DFT results

Ti2WCo3Al2Ge in Pm, #6
functional: HSE06
remark: doubtful: it includes the strain energy of another functional's geometry
alloy formation enthalpy from the Amm2 parent compounds Ti2WCo3Ge3 and Ti2WCo3Al3: 23.26 meV atom⁻¹

Ti2WCo3AlGe2 in Pm, #6
functional: optB88-vdW
remark: doubtful: it includes the strain energy of another functional's geometry
alloy formation enthalpy from the Amm2 parent compounds Ti2WCo3Ge3 and Ti2WCo3Al3: 20.03 meV atom⁻¹